Calculations on an In atom (bonded to 5 O; 2.52 Å from the defect) at an O vacancy holding two H (charge 0; as two H on metals; the missing O was bonded to 1 In and 3 Zn; nearest metals Zn at 1.9 Å, In at 2.0 Å, Zn at 2.1 Å, Zn at 2.9 Å and Zn at 3.1 Å) in amorphous InGaZnO4 of low density (4.75 g/cm³) with LAK on r2SCAN geometries (remark: such values missed their lab check, which had only other elements; a learned potential made the glass) yield a quadrupole coupling C_Q of ¹¹⁵In of -94 MHz.

With r²SCAN, we obtain for an In atom (bonded to 6 O; 3.67 Å from the defect) at interstitial H (charge +1; as a hydroxyl; nearest metals Zn at 2.3 Å, In at 2.6 Å, In at 2.6 Å, Zn at 2.6 Å and In at 3.0 Å) in amorphous indium gallium zinc oxide with an atomic ratio of In:Ga:Zn = 4:2:3 (remark: such values missed their lab check, which had only other elements; a learned potential made the glass; the structure isn't a minimum in HSE06; includes a lasting rearrangement of the glass) a quadrupole coupling C_Q of ¹¹⁵In of -224 MHz and a field-gradient asymmetry η of 0.35.

Calculations on an In atom (bonded to 6 O at 2.08 to 2.53 Å) in amorphous indium gallium zinc oxide with an atomic ratio of In:Ga:Zn = 3:1:2 (defect-free, melt-quenched sample 3) with r2SCAN with semicore states (remark: such values missed their lab check, which had only other elements; a learned potential made the glass) yield a quadrupole coupling C_Q of ¹¹⁵In of 224 MHz.

Calculations on an In atom (bonded to 5 O; to 6 O without the defect; 2.21 Å from the defect) at an O vacancy (charge 0; the missing O was bonded to 3 In and 1 Ga; nearest metals Ga at 1.8 Å, In at 1.8 Å, In at 2.2 Å, In at 2.5 Å and Ga at 3.3 Å) in amorphous In-Ga oxide (In:Ga = 1:1) with r²SCAN (remark: such values missed their lab check, which had only other elements; a learned potential made the glass) yield a quadrupole coupling C_Q of ¹¹⁵In of -220 MHz and a field-gradient asymmetry η of 0.33.

Calculations on an In atom (bonded to 6 O; 3.94 Å from the defect) at an O vacancy holding one H (charge -1; as H on metal; the missing O was bonded to 3 In; nearest metals In at 2.1 Å, In at 2.4 Å, In at 2.5 Å, In at 3.2 Å and In at 3.6 Å) in amorphous In2O3 with HSE06 on r2SCAN geometries (remark: such values missed their lab check, which had only other elements; a learned potential made the glass; it may ionize in a larger cell; metals trap two of the electrons, and in HSE06 such forms are almost never as stable as charge +1; includes a lasting rearrangement of the glass; the sign means little, as η is near 1) yield a quadrupole coupling C_Q of ¹¹⁵In of -169 MHz.

Calculations on an In atom (bonded to 6 O; 2.58 Å from the defect) at interstitial H (charge +1; as a hydroxyl; nearest metals Zn at 2.4 Å, Ga at 2.5 Å, In at 2.6 Å, In at 2.7 Å and In at 2.7 Å) in amorphous In-Ga-Zn oxide (In:Ga:Zn = 2:1:1) with r²SCAN (remark: such values missed their lab check, which had only other elements; a learned potential made the glass; the sign means little, as η is near 1) yield a quadrupole coupling C_Q of ¹¹⁵In of -222 MHz and a field-gradient asymmetry η of 0.98.

Calculations on an In atom (bonded to 6 O at 2.10 to 2.29 Å) in amorphous In-Ga-Zn oxide (In:Ga:Zn = 2:1:2) (defect-free, quenched sample 4) with HSE06 on r2SCAN geometries (remark: such values missed their lab check, which had only other elements; a learned potential made the glass) yield a quadrupole coupling C_Q of ¹¹⁵In of -119 MHz.

With r²SCAN, we obtain for an In atom (bonded to 5 O; to 6 O without the defect; 2.50 Å from the defect) at an O vacancy holding one H (charge +1; as H on metal; the missing O was bonded to 3 In and 1 Ga; nearest metals Ga at 2.0 Å, In at 2.3 Å, In at 2.4 Å, In at 2.5 Å and In at 2.9 Å) in amorphous In-Ga-Zn oxide (In:Ga:Zn = 3:1:1) (remark: such values missed their lab check, which had only other elements; a learned potential made the glass) a quadrupole coupling C_Q of ¹¹⁵In of -198 MHz and a field-gradient asymmetry η of 0.41.